{"compound": "a-InGaZnO4 obtained at a quenching rate of 270 K ps⁻¹", "system": "13 O atoms (those within 4 Å of the defect) at an O vacancy (charge 0; the missing O was bonded to 2 In, 1 Ga and 1 Zn; nearest metals Zn at 1.8 Å, In at 1.9 Å, In at 2.7 Å, Ga at 3.3 Å and Ga at 3.5 Å)", "method": "r²SCAN", "remark": "not checked against measurements; a learned potential made the glass; includes a lasting rearrangement of the glass", "mean initial-state O 1s binding-energy shift (relative to the same atoms without the defect) [eV]": -0.18}